{"formula": "Ba2Bi2O2Te3", "sg": "C2/m", "xc": "HSE06", "highest zone-centre vibration of the computed cell [cm⁻¹]": 520.7}
{"formula": "monoclinic Na3TaO4 (sodium orthotantalate)", "sg": "C2/m", "xc": "r2SCAN+D3(BJ)-ATM", "highest zone-centre vibration of the computed cell [cm⁻¹]": 727.0}
{"formula": "monoclinic Ga2B2As3Sb", "sg": "Cm", "xc": "r2SCAN", "remark": "doubtful: differences from other cells or methods may come from unequal k-meshes, smearings or other settings", "highest zone-centre vibration of the computed cell [cm⁻¹]": 611.2}
{"formula": "monoclinic ordered Ba0.5Ca0.5O2", "sg": "C2/m", "xc": "r2SCAN+D3(BJ)", "highest zone-centre vibration of the computed cell [cm⁻¹]": 945.1}
{"formula": "tetragonal In2O3 (indium oxide)", "sg": "P-42_1c", "xc": "r2SCAN", "highest zone-centre vibration of the computed cell [cm⁻¹]": 679.5}
{"formula": "orthorhombic ordered CsBa0.25Sr0.75As0.5Sb0.5", "sg": "Fmm2", "xc": "PBEsol", "highest zone-centre vibration of the computed cell [cm⁻¹]": 148.8, "energy of mixing from Cs2Sr2AsSb and Cs2Ba2AsSb in the P4mm structure [meV/atom]": 3.201}
{"formula": "trigonal BaCd2N2", "sg": "P-3m1", "xc": "PET-OMAD-S (machine-learned potential)", "highest zone-centre vibration of the computed cell [cm⁻¹]": 437.5}
{"formula": "tetragonal ordered BaSe0.5S0.5", "sg": "P4/mmm", "xc": "HSE06", "highest zone-centre vibration of the computed cell [cm⁻¹]": 177.0}